DFT results

Cs₃H₂F(0 0 1) slab [No. 71], 19.6 Å film
functional: r2SCAN meta-GGA
electron affinity: 0.46 eV

CdPb₂SeTe₂(0 1 0) slab [No. 44], 12.4 Å film
functional: r2SCAN meta-GGA
electron affinity: 3.98 eV

Ba₄SbTe₂Cl(1 0 0) slab [No. 139], 13.7 Å film
functional: DFT-LDA
electron affinity: 2.87 eV

SnAuLa(112̄0) slab [No. 186], 4.8 Å film
functional: DFT (PBEsol)
electron affinity: 3.60 eV

GaIrBaO₆(112̄0) slab [No. 149], 5.2 Å film
functional: DFT (PBEsol)
electron affinity: 5.11 eV

Si₃CGe₂(112̄0) slab [No. 156], 3.6 Å film
functional: r2SCAN meta-GGA
electron affinity: 4.37 eV

CdO(101̄1) slab [No. 194], 8.2 Å film
functional: DFT-LDA
electron affinity: 5.81 eV

PbSbO₂I, thin film exposing the (110) face, about 11 Å thick (on the ordered crystal's own axes), with Br for the outermost I
functional: DFT (PBEsol)
electron affinity: 3.48 eV